When a Ga atom (in C4H10Ga; bonded to 2 C, and to 2 Ge of the surface) of reacted GaEt3 (split into C4H10Ga (on Ge) and C2H5 (on Ge)) on bare Ge(100), with buckled dimers (p(2×2)) (coverage 0.78 per nm²) is calculated with r²SCAN+rVV10 (remark: other products may be lower), the shortest Ga–C bond is 1.98 Å, the longest Ga–C bond length is 1.99 Å, the shortest Ga–Ge_surf bond distance is 2.61 Å, the longest adsorbate–surface Ga–Ge bond is 2.68 Å and the vertical position with respect to the top non-H surface atom prior to adsorption is 1.5 Å.